Calculated properties

* interstitial C at the coincidence interface of IrAl(110) with O-terminated α-quartz SiO2(0001), most stable site, one solute atom per 1.27 nm², matched at 10:6 surface cells, rotated by 0°, SiO2 strained by 1.4% and -0.6%: DFT (r2SCAN) (remark: an idealized interface, with no sites tried inside the SiO2; the partner has distorted; the host has moments that may be an artifact) d_min(C-Ir) at the C solute 1.83 angstrom, Bader charge of the carbon solute -0.47 e, volume of the Voronoi polyhedron around the C solute 15.3 Å³
* amorphous Ga-Zn oxide (Ga:Zn = 1:2), O atom (bonded to 2 Ga and 2 Zn; 2.47 Å from the defect) at an O vacancy holding one H (charge +1; as H on metal; the missing O was bonded to 1 Ga and 3 Zn; nearest metals Ga at 1.8 Å, Zn at 2.3 Å, Zn at 2.4 Å, Zn at 2.5 Å and Zn at 3.6 Å): DFT (r2SCAN) (remark: not checked against measurements; a learned potential made the glass; without the cell's charged background, about 0.2 eV higher per unit of positive charge; with the core hole its sign may differ) initial-state chemical shift of the O 1s binding energy from its mean in the defect-free film 0.79 eV, initial-state O 1s core-level binding energy shift relative to the same atom in the defect-free structure 0.04 eV
* HfZrO4 [Pc], Ga on Hf's site next to N on O's site, polar orthorhombic phase, Hf and Zr in alternate (001) planes, charge -1, spin 1/2, on the O site with 2 Hf and 1 Zr at a mean 2.11 Å, about C1 symmetry, nucleus: O with 1 Hf at 2.03 Å and 2 Zr at 2.03 to 2.13 Å, 2.91 Å from the atom with the most spin: hybrid DFT (HSE06) (remark: this charge is never the stable one) isotropic hyperfine parameter a for ¹⁷O -6.80 MHz, uniaxial hyperfine constant b of the oxygen-17 nucleus (A∥ = a + 2b) -2.79 MHz, nuclear quadrupole coupling constant of ¹⁷O -0.92 MHz, asymmetry parameter η 0.83, Voronoi spin population of the atom 0.016 electrons, integrated s spin density inside the atomic PAW sphere 0.001 electrons
* F interstitial in 1:1:2 (In:Ga:Zn) amorphous In-Ga-Zn oxide, at a site where it rests at charge -1 as a fluoride ion, with F bonded to Zn at 2.01 Å, In at 2.15 Å, Fermi level at the conduction band minimum, against ½F2: HSE06 (relaxed in HSE06) (remark: a learned potential made the glass; not checked against measurements; one site in one model; includes a lasting rearrangement of the glass) formation energy in charge state -1 -3.59 eV
* Si(111), with one OH on each top Si atom, ordered monolayer of the aminosilane C16H37NSi (O-H* + R-SiMe2(NMe2) → O-SiMe2R* + HNMe2, R = dodecyl): BEEF-vdW on rev-vdW-DF2 geometries (remark: this kind of calculation missed its lab check; at one density or more, includes a rearrangement of the surface) most favourable monolayer density in terms of energy per molecule (of 2.23, 2.61 and 3.13) 2.61 molecules/nm²
* 2H-tungsten(IV) sulfide, complex formed by substitutional Cl on the S site and a H interstitial (Cl_S–H_i), 2H polytype, at the measured lattice, charge -1, Cs symmetry, local vibrational mode: the 4th highest of 5, mostly of atoms other than the defect's H, in a phonon gap: DFT (r2SCAN) (remark: its lab check passed, but had no case like this) harmonic wave-number shift on replacing ³⁵Cl by ³⁷Cl at a Cl 2.06 Å from the defect's H -6.0 1/cm
* surface step CCHCHCC* → CHCHC* + C2* on Al-terminated ZrAl3(110) with the D0₂₃ structure: rev-vdW-DF2 (remark: not checked against measurements) surface reaction energy ΔE, each adsorbate in its own cell 0.45 eV
* gallium monoarsenide (GaAs), interstitial Si diffusion, path: the lowest for long-range travel, charge 0: hybrid DFT (HSE06) activation barrier for hopping 0.77 eV
* gas-phase protolysis MoCp2Cl2 + N2H4 → Mo(NH2NH)CpCl2 + CpH: ωB97M-V//ωB97X-D3(BJ) (remark: this method missed its lab check on activation energies; a far lower saddle may exist) singlet TS enthalpy relative to isolated reactants (T = 298 K) 87.3 kJ mol⁻¹
* HfO2 [Pca21], F on O's site next to Si on Hf's site, charge 0, spin 1/2, on the O site with 3 Hf at a mean 2.10 Å, about C1 symmetry, nucleus: O with 1 Si at 1.69 Å and 2 Hf at 2.17 to 2.34 Å, 1.69 Å from the atom with the most spin: hybrid DFT (HSE06) (remark: this charge is never the stable one; the electron may be partly the host's own) net p-electron spin within the atom's projector augmented-wave sphere 0.049 electrons
* hydroxylated MgO(111), with 13.1 bridging OH per nm², reaction O-H* + Si2Cl6 → O-Si(SiCl3)Cl2* + HCl (first ligand exchange; SiCl3 = trichlorosilyl), 0.91 nm² cell: rev-vdW-DF2//r2SCAN+rVV10 (remark: not checked against measurements; includes a rearrangement of the surface; that state lies past the path's highest saddle) pre-reaction adsorption energy (negative = energetically favorable) -1.12 eV
* monoclinic zirconium(IV) oxide [#14], substitutional Au on the Zr site (Au_Zr), net spin 1 μB at charge -2 and 0 μB at charge -3, in a metastable form at charge -2: DD-r2SCAN (remark: it has rearranged away from the named sites) (2-/3-) level relative to the valence band maximum 3.35 eV, (2-/3-) level's depth below the conduction band minimum 2.66 eV
* initially bare Cu(110), then modified (added N: 16.7 per nm²), recoil ejection of N from the surface, kick along the outward normal to the N atom, which has 4 N-Cu bonds to the surface and lies 0.05 Å below the highest atom, 0.72 nm² cell at 0 K, one trajectory after a recoil of 6.146 eV: r2SCAN molecular dynamics peak pull-back force F_max(N) 3.43 eV/Å, vertical distance risen by N at the point of strongest force 1.24 angstrom, emission angle with respect to the normal at the moment the nitrogen escapes the surface 2 degrees, lateral kinetic energy of the N atom as it clears the surface 0.00 eV, Ek(slab) when the N gets clear of the surface 0.40 eV, maximum displacement magnitude among slab atoms when the N recoil has just cleared the surface 0.32 angstrom
* cubic Sc2O3 [Ia-3], interstitial N: hybrid DFT (HSE06) (remark: a lower state may be missing; the host's gap may be too narrow; this method missed its lab check) (3+/2+) level relative to the valence band maximum 0.89 eV, (3+/2+) level's depth below the conduction band minimum 4.82 eV, (0/-) level relative to the valence band maximum 2.89 eV, (0/-) level's depth below the conduction band minimum 2.83 eV
* Ge(111), with one H on each top Ge atom, etch step (*Ge)3GeBr + H2O(g) → (*Ge)2GeBr(OH) + *GeH (H2O breaking the Ge-Ge back bond), 1.25 nm² cell: transition-state theory on HSE06-D3(BJ)//r2SCAN+rVV10 (remark: r2SCAN+rVV10 missed its lab check on barriers) log10 of the reaction rate per free site (s⁻¹) from the gas at 1 Torr and 25 °C -34.1, log10 of the reaction rate per free site (s⁻¹) from the gas at 1 Torr and 250 °C -18.4, log10 of the reaction rate per free site (s⁻¹) from the gas at 1 Torr and 600 °C -10.0, log10 k (k in s⁻¹) at 25 °C, starting from the adsorbed state -28.3, log10 k (k in s⁻¹) at 250 °C, starting from the adsorbed state -11.6
* one Ag atom replacing an Si atom in the topmost plane of the tetragonal MoSi2(110) surface terminated by both Mo and Si: RPBE on rescaled rev-vdW-DF2 geometries (remark: the same calculation in rev-vdW-DF2 missed its lab check on pure metals) Ag-for-Si substitution energy vs. solid silver and silicon 0.59 eV
* bare amorphous InGaZnO4, band of the Al-O stretch of O bonded to Al and three Zn (mixed with the motion of the slab's own bonds; one mode per cell) at the reacting site before the step AlMe2* → AlMe* + Me* (earlier: AlMe3 monomer dissociates at its bond to Me), 1.2 nm² cell: rev-vdW-DF2 (remark: not checked against measurements; one small patch, and a learned potential made the glass) out-of-plane IR intensity per cell 1.7 km/mol
* t-phase Hf0.75Zr0.25O2 (space group P42/nmc) with 6.25 cation% Si, stress-free, one quasi-random Hf23Zr7Si2O64 cell: r2SCAN+rVV10 (remark: the tetragonal cell is distorted, and is tetragonal only on average) effective coordination of O atoms 3.0, mean bond length around O 2.068 angstrom
* 2H-WSe2 [P63/mmc], Mo on W's site next to interstitial H, 2H polytype, at the measured lattice, charge +1, Cs symmetry, local vibrational mode: the 3rd highest of 3 found about its light atoms: hybrid DFT (HSE06) mode frequency (harmonic) 774 1/cm
* CF2O* → CF2* + O* on Ir(100): harmonic transition-state theory on r2SCAN+rVV10//rev-vdW-DF2 (remark: the same calculation in rev-vdW-DF2 missed its lab check on barriers) 200 °C forward rate constant, log10(k/s⁻¹) 7.3, 300 °C forward rate constant, log10(k/s⁻¹) 8.2, 400 °C forward rate constant, log10(k/s⁻¹) 8.9, log10 of the backward rate constant in site⁻¹ s⁻¹ at 300 °C and unit coverages 5.5, log10 of the reactive sticking coefficient at 300 °C -1.2
* uncovered (110) face of molybdenum, band of the rock of CH2 bonded to C and two Mo (mixed with the twist of CH2 bonded to C and two Mo; one mode per cell) at the reacting site after the step Et* → CH2=CH2* + H* (earlier: Et is adsorbed alone), 1.1 nm² cell: r2SCAN+rVV10 (remark: such values missed their lab check in r2SCAN+rVV10; the product may have lower forms) harmonic normal-mode frequency 595 1/cm, harmonic frequency with H replaced by D 440 1/cm
* gas-phase reaction BMe2(SiCl3) → BMe2 + SiCl3: a collision-limit estimate on PBE0-D3(BJ) (remark: not checked against measurements) log10(k∞,max/s⁻¹) at 200 °C -20.2, log10(k∞,max/s⁻¹) at 300 °C -13.3, log10(k∞,max/s⁻¹) at 400 °C -8.4
* polar Pca2₁ Hf0.5Zr0.5O2 with cation-site fractions of 6.25% Ga and 6.25% P, stress-free, one quasi-random Hf14Zr14Ga2P2O64 cell: r2SCAN+rVV10 mean qB(Ga) 1.99 e, mean qB(Hf) 2.73 e, mean qB(Zr) 2.69 e, mean qB(P) 3.85 e, mean qB(O) -1.37 e
* amorphous Al2O3 on amorphous InGaZn4O7, O atom (bonded to 1 C at 1.24 Å and 1 In at 2.28 Å with an angle of 128°; bonded to the added C; 1.5 Å into the amorphous InGaZn4O7 from the interface) at C on O's site with added H (charge +7; 2.8 Å into the amorphous InGaZn4O7 from the interface) in a stack: PBEsol ΔSCF on HSE06 geometries (remark: atoms' shifts narrowly missed their lab check; one small model of the interface; includes a wider rearrangement of the stack; an unsure alignment; atoms move off their sites) O 1s chemical shift from the average binding energy in the bulk-like region of the amorphous InGaZn4O7 in the absence of the defect 2.46 eV, initial-state component of the O 1s binding-energy shift, referenced to the average peak position inside the pristine a-InGaZn4O7 1.33 eV, final-state contribution to the O 1s core-level shift relative to the mean line inside defect-free amorphous InGaZn4O7 1.13 eV
* a shorted capacitor of polar (Pca21) Hf0.5Zr0.5O2 (111) between Ru(0001) electrodes, 6 cation planes thick, ordered alloy, hcp Ru strained to fit the film, abrupt single-domain model, polarization counted from cubic fluorite, with Mo in place of all the outermost cations and 1 O added for each outermost cation at its top interface: TASK on r2SCAN+rVV10 geometries (remark: not checked against measurements; rough, as the potential in the film isn't linear) difference in average electron barrier height of the two interfaces (polarization up minus down) -0.14 eV
* a 6-atom Mn cluster on bare wurtzite ZnO(10-10), lowest flat-lying form: r2SCAN+rVV10 (remark: the flat form isn't level) r_min(Mn-Mn) within the cluster 2.59 angstrom, d_min to surface O 1.93 angstrom, Bader charge transfer from the cluster to the support (positive when the cluster loses electrons) 2.55 e, net Hirshfeld spin moment of the cluster 0.4 μ_B, binding energy of the cluster to the surface, relative to the free cluster in the same frozen geometry (positive if bound) 10.29 eV
* a-In-Zn-O (cation ratio In:Zn = 2:1), In atom (bonded to 5 O; to 6 O without the defect; 3.80 Å from the defect) at interstitial H (charge -1; as a hydroxyl; nearest metals Zn at 2.5 Å, In at 2.6 Å, In at 2.6 Å, Zn at 2.7 Å and In at 2.9 Å): DFT (r2SCAN) (remark: not checked against measurements; a learned potential made the glass; it may ionize in a larger cell; metals trap two of the electrons, and in HSE06 such forms are almost never as stable as charge +1; includes a lasting rearrangement of the glass; without the cell's charged background, about 0.2 eV higher per unit of positive charge; with the core hole its sign may differ) initial-state chemical shift of the In 1s binding energy from its mean in the defect-free film 0.20 eV, initial-state In 1s core-level binding energy shift relative to the same atom in the defect-free structure 0.29 eV
* NH2/NH-terminated β-Si3N4(0001) (6.0 NH2 nm⁻², 6.0 NH nm⁻²), band of the C-C stretch of CH2 bonded to C and Si (mixed with the rock of CH3 bonded to C; the higher in wavenumber of 2 such; one mode per cell) at the reacting site after the step N-H* + Si(nPr)Cl3 → N-Si(nPr)Cl2* + HCl, 1.5 nm² cell: r2SCAN+rVV10 (remark: the product may have lower forms) mean bond distance of the stretching bonds 1.529 angstrom, Cartesian interatomic force constant along the bond 17.2 eV/Å², share of the assigned vibration in the band 50 %
* gaseous SiF3(hmds), name: (bis(trimethylsilyl)amino)trifluorosilane: G0W0@ωB97X-D3(BJ)//ωB97X-D3(BJ) (remark: not checked against measurements) binding energy of occupied level 22, counted from the highest, with levels of like energy grouped 22.2 eV, binding energy of occupied level 23, counted from the highest, with levels of like energy grouped 23.1 eV, binding energy of occupied level 24, counted from the highest, with levels of like energy grouped 25.9 eV, binding energy of occupied level 25, counted from the highest, with levels of like energy grouped 37.3 eV, binding energy of occupied level 26, counted from the highest, with levels of like energy grouped 38.1 eV
* bare bixbyite In2O3(111), C atom (in C5H7O2; bonded to 3 H and C; one of 2 alike) of reacted acetylacetone (enol) (split into C5H7O2 (on In) and H (on O)), coverage 0.56 per nm²: PBEsol ΔSCF on r2SCAN+rVV10 geometries (remark: not checked against measurements; other products may be lower) carbon 1s core-level shift relative to C bonded to 3 H and C in acetylacetone vapour, averaged over 2 such atoms -0.86 eV
* a bilayer of GaSe-type GaInSe2 (Se-Ga-In-Se from the bottom) midway between AbbA BccB and AbbA CaaC stacking, sites lettered from the bottom, anions in capitals: r2SCAN+rVV10 (remark: not checked against measurements) stacking energy relative to AbbA BccB 17.33 meV per unit cell, distance from the top atomic plane of the lower layer to the bottom atomic plane of the upper layer 3.338 angstrom, Δφ (electrostatic potential in vacuum, above minus below) -484.7 mV
* RuTi [#221], one N atom captured by the Ru monovacancy, N next to 1 Ru and 4 Ti: DFT (r2SCAN) nearest N–Ru separation 2.01 angstrom, nearest N–Ti separation 2.03 angstrom, d(N–V_Ru) with the vacancy at the nearest ideal Ru site 1.34 angstrom